{"compound": "MoP", "space_group": "P-6m2, No. 187", "system": "WC-type structure, in tension along [0001], other stresses relaxed", "method": "r2SCAN", "remark": "past the first instability in r2SCAN", "volume change (at 17.5% tensile strain) [%]": 4.0, "volume change (at 20% tensile strain) [%]": 4.3, "volume change (at 22.5% tensile strain) [%]": 4.4, "volume change (at 25% tensile strain) [%]": 4.5, "volume change (at 27.5% tensile strain) [%]": 5.1, "volume change (at 30% tensile strain) [%]": 5.6}
{"compound": "polar orthorhombic (Pca21) Hf0.5Zr0.5O2 with Eu on 6.25% of the cation sites and compensating vacancies on 1.56% of the O sites", "system": "stress-free, one quasi-random Hf15Zr15Eu2O63 cell, lowest unconstrained path found for polarization reversal in 32 formula units", "method": "HSE06 on r²SCAN+rVV10 geometries", "remark": "4f levels left out", "computed band gap (at the transition state) [eV]": 5.27}
{"compound": "diamond-cubic Ge", "space_group": "Fd-3m", "system": "Sn on Ge's site next to interstitial Li, at the measured lattice, charge +1, C2v symmetry, local vibrational mode: the 3rd highest of 3", "method": "r2SCAN", "harmonic wavenumber [cm-1]": 361, "harmonic wavenumber (64-site cell, one k-point) [cm-1]": 354, "harmonic wavenumber (⁶Li in place of ⁷Li at the defect's Li) [cm-1]": 384}
{"compound": "H in place of one Si atom 4.2 Å below the Si-terminated MnP-type RhSi(011) surface", "system": "axes b < a < c, H sits at the side of the vacancy, whose formation is included", "method": "BEEF-vdW on rescaled rev-vdW-DF2 geometries", "remark": "the same calculation in rev-vdW-DF2 missed its lab check on pure metals", "substitution energy (H taken from gaseous ½ H2, Si returned to solid Si) [eV]": 2.56}
{"compound": "wurtzite GaN", "space_group": "P63mc", "system": "In on Ga's site next to Mn on Ga's site, charge +2, spin 1, about C1 symmetry, nucleus: Ga with 4 N at 1.92 to 2.04 Å, 3.19 Å from the atom with the most spin", "method": "HSE06", "quadrupole coupling eQVzz/h of ⁶⁹Ga [MHz]": 29.3, "field-gradient asymmetry η": 0.08, "net spin on the atom (in its Voronoi cell) [electrons]": 0.008, "net s spin on the atom (in its PAW sphere) [electrons]": 0.003, "net p spin on the atom (in its PAW sphere) [electrons]": 0.006, "net d spin on the atom (in its PAW sphere) [electrons]": -0.001}
{"compound": "HfO2/SiO2 on Si0.75Ge0.25(001) strained to Si", "system": "Si atom (bonded to 1 H at 1.47 Å, 2 Si at 2.34 to 2.35 Å and 1 Ge at 2.39 Å; bonded to the added H; 1.5 Å into the Si0.75Ge0.25 from the Si0.75Ge0.25/SiO2 interface at the channel's upper face) at a Si vacancy with added 4 H (charge 0; 3.0 Å into the Si0.75Ge0.25 from the Si0.75Ge0.25/SiO2 interface at the channel's upper face) in a stack", "method": "PBEsol ΔSCF on HSE06 geometries", "remark": "atoms' shifts narrowly missed their lab check; one small model of the interface; the alloy is an ordered stand-in; the frozen core made Si's shifts 12% too large in test molecules", "core-level Si 2p binding-energy shift (relative to the same atom without the defect) [eV]": -0.10, "initial-state part of the Si 2p shift (relative to the same atom without the defect) [eV]": -0.32, "final-state (screening) part of the Si 2p shift (relative to the same atom without the defect) [eV]": 0.22}
{"compound": "beta-Ga2O3", "system": "(C_O + Fe_Ga) complex, charge +3, spin 2, on the Ga site with 6 O at a mean 2.00 Å and the O site with 3 Ga at a mean 1.87 Å, about Cs symmetry, nucleus: O with 1 C at 1.29 Å and 1 Ga at 1.96 Å, 2.71 Å from the atom with the most spin, mean of 2 alike", "method": "r²SCAN on HSE06 geometries", "remark": "the sign means little, as η is near 1", "quadrupole coupling eQVzz/h of ¹⁷O [MHz]": -7.66}
{"compound": "4H-SiC", "system": "(Al_Si + C_i) complex, 4H polytype, charge -1, on the Si site with 4 C at 1.88 to 1.89 Å and the C site with 4 Si at 1.88 to 1.90 Å", "method": "r2SCAN", "Bader charge of Si (one atom 3.7 Å from the defect's centre) [e]": 2.74, "Bader charge of C (one atom 3.7 Å from the defect's centre) [e]": -2.74, "Bader charge of C (one atom 3.9 Å from the defect's centre) [e]": -2.72, "Bader charge of Si (one atom 3.9 Å from the defect's centre) [e]": 2.74}